compound	symmetry	case	theory	remark	result
amorphous GaZnO_x (Ga/Zn = 1/2)	-	O atom (neighbours Ga at 1.85 Å (which has 4 O), Ga at 1.91 Å (3 O), Zn at 1.94 Å (4 O); 3.21 Å from the defect) at an O vacancy (charge 0; the missing O was bonded to 3 Ga; nearest metals Ga at 1.4 Å, Ga at 1.7 Å, Ga at 2.4 Å, Zn at 3.4 Å and Zn at 3.7 Å)	LAK with a full core hole on r2SCAN geometries	such values missed their lab check; a learned potential made the glass; includes a lasting rearrangement of the glass	O K-edge NEXAFS onset shift referenced to the same atom without the defect -0.20 eV; O K-edge NEXAFS centroid shift referenced to the same atom without the defect 0.08 eV
bare monoclinic HfO2(-111)	-	C atom (in C4H12NSi; bonded to 3 H and C; one of 2 alike) of the adsorbed product of the step SiH2(NEt2)2 → SiH2(NEt2)* + NEt2*, coverage 0.76 per nm²	r2SCAN ΔSCF on r2SCAN+rVV10 geometries	its lab check passed, but had no case like this; the product may have lower forms	C 1s BE (vs. E_vac of the adsorbate-free surface, one-point calibration to experiment) 290.23 eV
gas-phase ion-pair formation e⁻ + Cu(nacnac)(NCMe) → Cu(NCMe)⁻ (as loosely held pieces) + nacnac⁺ (rearranged) + e⁻	-	NCMe: acetonitrile, nacnac: N,N'-dimethyl-2,4-pentanediiminato	ωB97M-V//ωB97X-D3(BJ)	not checked against measurements	0 K thermochemical threshold energy 7.18 eV
bare Mo(110)	-	band of the Ti-Cl stretch of Cl bonded to Mo and Ti (one mode per cell) at the reacting site after the step TiCl2* → TiCl* + Cl* (earlier: TiCl4 dissociates at its bond to Cl, then the fragment gives Cl to the face), 1.1 nm² cell	DFT (PBEsol)	the product may have lower forms	average interatomic distance in the bonds that stretch 2.315 angstrom
gaseous NbH3Cl2	-	-	ωB97X-D3(BJ)	-	magnitude of the dipole moment 0.76 D
the intermediate in the aqueous cleavage of the Si-C bond of Si(OH)3-CH3 (a cluster model of a low-k organosilicate) by HF2⁻	-	1 further explicit water, etchant at 1 mol/L, associative path; at this point: adduct	B3LYP-D4/C-PCM	-	distance between the central Si and the leaving C 1.873 angstrom; new-bond length d(Si–F) 1.770 angstrom; new bond–leaving group bond angle 91 deg
HCO adsorbed on Ir(211) precovered with 1.6 hfac per nm²	-	1.82 nm² cell, hfac: hexafluoroacetylacetonate	rev-vdW-DF2	this method missed its lab check on clean surfaces	ΔE_f (vs. CH4(g), H2O(g), H2(g)) 0.63 eV
single Ir atom adsorbed at the B step edge (triangular microfacet) of Pd(111)	-	-	transition-state theory on r2SCAN+rVV10 with PBEsol's prefactor	this method missed its lab check on barriers; the adatom is metastable, as it's lower once it enters or rearranges the surface; the slab's magnetism may be an artefact	single-path rate of adatom descent at the step via the hopping mechanism at 25 °C 170 s⁻¹; single-path rate of adatom descent at the step via the hopping mechanism at 100 °C 18000 s⁻¹; single-path rate of adatom descent at the step via the hopping mechanism at 250 °C 3.7e+06 s⁻¹; single-path rate of adatom descent at the step via the hopping mechanism at 400 °C 7e+07 s⁻¹
zincblende Al0.75Sc0.25N with 2.08% of the anion sites occupied by As	-	fully relaxed, single Al36Sc12N47As SQS	r2SCAN+rVV10	-	effective number of nearest neighbors of As 4.0; mean bond length at As sites 2.311 angstrom
gaseous TiCpBr	-	name: bromo(cyclopentadienyl)titanium	G0W0@ωB97X-D3(BJ)//ωB97X-D3(BJ)	not checked against measurements	electron binding energy of occupied level 1, numbered downward from the highest with degenerate levels taken together 7.0 eV; electron binding energy of occupied level 2, numbered downward from the highest with degenerate levels taken together 7.8 eV; electron binding energy of occupied level 3, numbered downward from the highest with degenerate levels taken together 9.6 eV; electron binding energy of occupied level 4, numbered downward from the highest with degenerate levels taken together 10.1 eV; electron binding energy of occupied level 5, numbered downward from the highest with degenerate levels taken together 10.1 eV; electron binding energy of occupied level 6, numbered downward from the highest with degenerate levels taken together 10.8 eV
MoP	P-6m2, hexagonal	unsupported 3.02-nm-thick nanosheet with (0001) faces, made, 19 atomic layers thick, Mo-terminated top and bottom, top side covered with 5.5 ordered N adatoms per nm², current in the [11-20] direction at 300 K, site-projected within atomic spheres	DFT (r2SCAN)	-	relative contribution of adsorbed nitrogen to the ballistic conductance 0.5 %; layer-resolved ballistic conductance fraction (layer 1 from the top, Mo plane) 9.8 %; layer-resolved ballistic conductance fraction (layer 2 from the top, P plane) 0.5 %; layer-resolved ballistic conductance fraction (layer 3 from the top, Mo plane) 9.2 %; layer-resolved ballistic conductance fraction (layer 4 from the top, P plane) 0.4 %; layer-resolved ballistic conductance fraction (layer 5 from the top, Mo plane) 9.2 %
Ru(C6H6)(chd) adsorbed on Al-terminated RuAl(100) precovered with 14.9 Al per nm²	-	1.61 nm² cell, chd: 1,3-cyclohexadiene	rev-vdW-DF2	the layer is metastable	sum of net atomic Bader charges over the adsorbate -0.12 e; adsorption-induced work function change -0.23 eV; highest harmonic wavenumber of the adsorbate 3102 cm^-1
amorphous In-Ga-Zn oxide (In:Ga:Zn = 3:2:1)	-	In atom (bonded to 5 O; to 6 O without the defect; 2.58 Å from the defect) at an O vacancy (charge +2; the missing O was bonded to 2 In, 1 Ga and 1 Zn; nearest metals In at 2.5 Å, Zn at 2.5 Å, In at 2.6 Å, Ga at 3.1 Å and Ga at 3.1 Å)	DFT (r2SCAN)	not checked against measurements; a learned potential made the glass; without the cell's charged background, about 0.2 eV higher per unit of positive charge; with the core hole its sign may differ	In 1s BE shift (initial state only) vs. mean In BE of the defect-free film -0.33 eV; defect-induced initial-state shift in the In 1s binding energy of the same atom -0.11 eV
In-Ga-Zn oxide (amorphous, 2:3:1 metal atomic ratio)	-	102 O atoms, quenched structure 4, no defects	DFT (r2SCAN)	such values missed their lab check; a learned potential made the glass	¹⁷O C_Q magnitude averaged over all sites 4.36 MHz; mean absolute ¹⁷O C_Q of the 72 OM3 sites (M = metal) 4.97 MHz; mean absolute ¹⁷O C_Q of the 29 OM4 sites (M = metal) 2.81 MHz
initially bare Al(111), then modified (added H: 29.0 per nm²)	-	recoil ejection of Al from the surface, kick along the outward normal to the Al atom, which has 6 Al-H and 1 Al-Al bonds to the surface and lies 1.93 Å below the highest atom, 0.83 nm² cell at 0 K	RPBE on r2SCAN geometries	the same calculation in r2SCAN missed its lab check on differences between elements' cohesive energies	unrelaxed removal energy of neutral Al (all atoms fixed) 6.53 eV
NH2/NH-terminated β-Si3N4(0001) (6.0 NH2 nm⁻², 6.0 NH nm⁻²)	-	band of the antisymmetric N-H stretch of weakly hydrogen-bonded NH2 bonded to Si (2 modes per cell) at the reacting site after the step N-H* + Mo(NtBu)2(NMe2)2 → N-Mo(NtBu)2(NMe2)* + HNMe2, in-plane cell area of 1.5 nm²	DFT (PBEsol)	not checked against measurements; the product may have lower forms; rough, from few k-points	IR band intensity per simulation cell (sum over both field directions parallel to the surface) 430 km/mol
(111) crystal plane of beta-phase PbF2, as a surface	-	reaction Pb* + 2 F* + 2 SiI4(g) → Pb vacancy + PbI2(g) + 2 SiFI3(g) at a top Pb atom (originally bonded to 7 F), surface area of 1.35 nm² per cell	r2SCAN+rVV10	this method missed its lab check on which materials etch; may include a rearrangement of the surface; the vacancy's form may be peculiar to r2SCAN+rVV10	energy change of the overall reaction per etched atom 0.29 eV
HfS2	P-3m1	1T polytype, in tension along [2-1-10], other stresses relaxed	r2SCAN+rVV10	past the first instability in r2SCAN+rVV10	strain perpendicular to both the pulling direction and [01-10] at 25.6% axial extension -12.9 %
reaction Ni(tmeda)* → Ni* + tmeda* on Ni/Si-terminated NiSi(010) (axes b < a < c)	-	tmeda: tetramethylethylenediamine	r2SCAN+rVV10//rev-vdW-DF2	the same calculation in rev-vdW-DF2 missed its lab check	activation energy (E_a) relative to the adsorbed reactant state 0.75 eV
hydroxylated monoclinic ZrO2(-111), with 4.5 bridging OH per nm²	-	C atom (bonded to 3 H and Ga; C-Ga 1.98 Å) of intact adsorbed GaMe3, coverage 0.75 per nm²	r2SCAN ΔSCF on r2SCAN+rVV10 geometries	its lab check passed, but had no case like this; a bond of the surface opens	C 1s BE (vs. E_vac of the adsorbate-free surface, one-point calibration to experiment) 287.86 eV
gas-phase ion-pair formation e⁻ + GaCl2(iPr-amd) → GaCl2⁻ + iPr-amd⁺ (rearranged) + e⁻	-	iPr-amd: N,N'-diisopropylacetamidinato	B2GP-PLYP-D3(BJ)//ωB97X-D3(BJ)	not checked against measurements	0 K thermochemical threshold energy 6.87 eV
Mo5Si3	I4/mcm	added Mo atom, having taken the site of one Si, which it pushed off	PBEsol + defect scattering theory	not checked against measurements; less reliable, as a host atom has left its site	average residual resistivity per at.% over crystal directions, dilute limit 115 μΩ cm per at.%
alpha-quartz SiO2	-	interstitial boron, total magnetic moment 0 μB for q = +1 and 1 μB for q = 0, metastable configuration at q = +1	DFT (r2SCAN)	one charge is never the lowest (negative U); this method missed its lab check	donor level (+/0) above E_v 3.73 eV; donor level (+/0) below E_c 2.88 eV
aqueous cleavage of the Si-Si bond of Si(OH)3-SiH2PH2 (a cluster model of phosphorus-doped silicon) by F⁻	-	associative pathway, 3 additional explicit waters, etchant concentration 1 mol/L	B3LYP-D4/C-PCM	this method missed its lab check	increase in Gibbs energy at 25 °C across the pair of points setting the barrier in ωB97M-V 68.0 kJ/mol